DFT results

ordered GaSe0.5S0.5 (R3m) was studied in PBEsol+D3, where its formation energy equals -0.67 eV per atom.
Au5Zn (P-62m) was studied in AM05, where its formation energy equals -0.09 eV per atom.
TiO3 (Cmcm) was studied in HSE06+D3(BJ) (remark: doubtful: it includes the strain energy of another functional's geometry), where its formation energy equals -2.21 eV per atom.
SnSiNi6Ge4 (P6/mmm) was studied in MACE-MPA-0 (machine-learned potential), where its formation energy equals -0.24 eV per atom.
Pd2Co7 (P-62m) was studied in GGA-PBEsol, where its formation energy equals 0.13 eV per atom.
Within r²SCAN, HfAg3H7 (Fmm2) (remark: doubtful: it includes the strain energy of another functional's geometry) is found to have a formation energy of 0.10 eV per atom.
TaNbS8 (P422) was studied in LDA (remark: doubtful: it includes the strain energy of another functional's geometry), where its formation energy equals -0.99 eV per atom.
Within GGA-PBEsol, Ti5C4 (I4/m) is found to have a formation energy of -0.88 eV per atom.